Compound, Space group, System, Functional, Remark, Result
intermetallic Cr2WRh9, #164, -, PET-OMat-S (machine-learned potential), -, Hill shear modulus 148.7 GPa; polycrystalline Young's modulus (Hill) 363.6 GPa; C11 442.4 GPa; C12 121.9 GPa; C13 92.72 GPa; C33 466.7 GPa
La3TeS2, #164, -, PET-OMat-S (machine-learned potential), -, Hill shear modulus 29.92 GPa; polycrystalline Young's modulus (Hill) 78.25 GPa; C11 105.9 GPa; C12 38.58 GPa; C13 57.97 GPa; C33 89.32 GPa
Sn3Se4Te2, #164, +0.8% uniaxial deformation along [11-20], r²SCAN+D3(BJ), -, calculated energy band gap 0.0 eV
PbHg4S3Se2, #12, -, LDA, doubtful: it includes the strain energy of another functional's geometry, formation enthalpy -0.2 eV/atom
intermetallic LuRuIrGa2, #119, -, PET-OMat-S (machine-learned potential), without LO-TO splitting, ω_max(Γ) 273 cm⁻¹
Ga4AlP4Sb, #44, -, r2SCAN, doubtful, me* 0.31 m₀
Tl2CaGeS4, #121, -, r2SCAN, -, calculated smallest direct gap 1.364 eV
cadmium mercury zinc sulfide (CdHgZn2S4), #111, -, SOGGA, -, me* 0.11 m₀
ordered Ga0.625Al0.375P, #156, -, PET-OMat-S (machine-learned potential), -, wavenumber of the lowest-lying optical phonon at the Brillouin zone centre (negative if imaginary) 38.42 cm⁻¹; average lattice thermal conductivity at 300 K 44.94 W/(m·K); κL perpendicular to c at 300 K 52.54 W/(m·K); lattice contribution to the c-axis thermal conductivity at 300 K 29.75 W/(m·K); isotropic average of the lattice thermal conductivity tensor at 300 K in the absence of isotopic disorder 46.29 W/(m·K)
Sr2Li2CoO2S2, #139, +1.5% uniaxial deformation along [001], PBEsol, -, N(E) within ~0.2 eV of EF 0.283 states/eV per atom; spin polarisation near the Fermi level -67.95 %; highest spin magnetic moment among all atomic sites 1.605 μB; strain energy Es 0.769 meV atom⁻¹; longitudinal stress in uniaxial tension (+) or compression (−) 1.270 GPa
intermetallic Sc6Co3In2Ga, #65, -, PBEsol, -, density 5.851 g/cm3; mean nearest-neighbour distance 2.757 Å; lattice constant a 4.476 Å; unit cell dimension b 13.43 Å; lattice constant c 7.045 Å; avg. distance from In to its 12 NNs 3.074 Å
BaCu2SiTe3Se, #8, -, rev-vdW-DF2, -, me* 0.12 m₀
W3SSe5, #156, -, rVV10, -, bulk elastic modulus 48 GPa
HfLi2, P6/mmm, -, rSCAN, -, volume 19 Å^3/atom
tin lead tungsten sulfide (SnPbW2S8), #1, -, rVV10, -, bulk elastic modulus 29 GPa
LiHfNO, #187, -, HSE06, -, calculated smallest direct gap 2.816 eV